Calculated properties

When AgFeSe₂O₈ [C2/m] is calculated with r2SCAN+U, the magnetic moment is 0.00 μB/atom.